First-principles data

V64RhAl31C32 [P-6m2] was studied in PBEsol, where its net magnetic moment μ equals 0.00 μB per atom.
orthorhombic MgGa₂SiN₄ [Pmn2₁] was studied in optB86b-vdW, where its net magnetic moment μ equals 0.00 μB per atom.
Within r²SCAN, hexagonal Zr₅Sb₃As [P6₃/mcm] is found to have a net magnetic moment μ of 0.00 μB per atom.
cubic ordered Cd₀.₁₂₅Zn₀.₈₇₅Se [F4̄3m] was studied in HSE06, where its net magnetic moment μ equals 0.00 μB per atom.
orthorhombic HfMoN₂ [Pnma] was studied in HSE06, where its net magnetic moment μ equals 0.00 μB per atom.
Within r²SCAN, orthorhombic Ti₃Mo₂Si₃ [Amm2] (remark: the magnetic order is undecided) is found to have a net magnetic moment μ of 0.05 μB per atom.
Within r²SCAN, hexagonal Mg₂Ta₃WN₆ [P6₃/mcm] is found to have a net magnetic moment μ of 0.08 μB per atom.
Within r²SCAN, CaCu5-type YCu₅ is found to have a net magnetic moment μ of 0.00 μB per atom.
trigonal CdTc₂O₈ [P3̄m1] was studied in rev-vdW-DF2, where its net magnetic moment μ equals 0.00 μB per atom.
rhombohedral K₄ZnP₂ [R3̄m] was studied in r²SCAN, where its net magnetic moment μ equals 0.00 μB per atom.
hexagonal ZnS [P6₂22] was studied in r2SCAN+rVV10, where its net magnetic moment μ equals 0.00 μB per atom.
cubic ZrNi₄Ag [F4̄3m] was studied in r²SCAN (remark: the magnetic order is undecided), where its net magnetic moment μ equals 0.00 μB per atom.
Within r2SCAN+rVV10, tetragonal La₂SnO [I4̄2d] is found to have a net magnetic moment μ of 0.00 μB per atom.
Within r2SCAN+rVV10, trigonal Li₆Ag₂Sn [P3̄m1] is found to have a net magnetic moment μ of 0.00 μB per atom.
Within r²SCAN, orthorhombic Cs₂Au₃Sn [Pmma] is found to have a net magnetic moment μ of 0.00 μB per atom.
Within LDA, monoclinic Hf₈SbTe₇Se₃₂ [C2/m] is found to have a net magnetic moment μ of 0.00 μB per atom.
Within r²SCAN, La5PdSe4 [I4/m] is found to have a net magnetic moment μ of 0.00 μB per atom.
Within PBEsol, Ta₄AlC₃ MAX phase is found to have a net magnetic moment μ of 0.00 μB per atom.
monoclinic Sr₂VN₃ [C2/c] was studied in r²SCAN, where its net magnetic moment μ equals 0.00 μB per atom.
Within r2SCAN+rVV10, hexagonal NaSnP [P6₃mc] is found to have a net magnetic moment μ of 0.00 μB per atom.
monoclinic La₄Ti₃O₈S₄ [C2] was studied in HSE06, where its net magnetic moment μ equals 0.00 μB per atom.
Nb15AgB16 [Cmm2] was studied in r²SCAN, where its net magnetic moment μ equals 0.00 μB per atom.
Within r²SCAN, Heusler LiAg₂In [Fm3̄m] is found to have a net magnetic moment μ of 0.00 μB per atom.
spinel Lu₂CdS₄ was studied in r2SCAN+rVV10, where its net magnetic moment μ equals 0.00 μB per atom.